Q: What does GW (G0W0 from PBE) give for SiC$_{7}$ in P-43m, No. 215?
A: The calculated band gap is 3.80 eV.

Q: What does DFT-PBEsol give for YTaO$_{4}$ in P2$_{1}$, No. 4 ((001) biaxial strain, ε = -1%)?
A: The calculated band gap is 3.12 eV.
When unstrained YTaO4 (phase not stated) is measured, the optical gap is 5.0 eV (luminescence excitation spectrum).

Task: estimate the DFT-PBE result for high-temperature clinoenstatite (MgSiO$_{3}$).
Answer: calculated band gap 4.56 eV
Measurements on MgSiO3 (enstatite, Pbca) find a band gap of 8.8 eV (300 K, normal-incidence specular reflectance).

Task: estimate the DFT-PBEsol result for Hf2CGe in Imm2 (on the lattice of Hf2CSi).
Answer: calculated band gap 0.00 eV

Q: What does PBE0@PBE give for ordered GaAs$_{0.25}$P$_{0.75}$ in P-43m, No. 215?
A: The calculated band gap is 2.58 eV.
In the lab, GaAs0.25P0.75 (alloy, F-43m) shows a band gap of 2.12 eV (300 K, indirect, single-crystal epitaxial film, optical measurement).

Task: estimate the HSE06@PBE result for alpha-cristobalite SiO$_{2}$ (-2% [110] uniaxial strain).
Answer: calculated band gap 7.37 eV
Measurements on unstrained SiO2 (phase not stated) find a band gap of 9.0 eV (indirect).

Task: estimate the PBE0@PBE result for thortveitite-type Mg$_{2}$As$_{2}$O$_{7}$.
Answer: calculated band gap 5.84 eV

Task: estimate the DFT-PBEsol result for K2ClBr in R-3m (on the lattice of Tl2ClBr).
Answer: calculated band gap 4.45 eV

Task: estimate the DFT-HSE06 result for a sheet of Pt2SeTe (on the lattice of Pt2STe).
Answer: calculated band gap 0.00 eV

Task: estimate the HSE06@PBE result for BaSrHfPbO6 in F-43m.
Answer: calculated band gap 3.77 eV

Task: estimate the DFT-PBE result for NaHSeO$_{4}$ in P2$_{1}$/c, No. 14.
Answer: calculated band gap 3.45 eV

Task: estimate the DFT-HSE06 result for wurtzite GaAs in P6$_{3}$mc, No. 186.
Answer: calculated band gap 1.41 eV
Experiment gives GaAs (F-43m) a band gap of 1.35 eV (direct).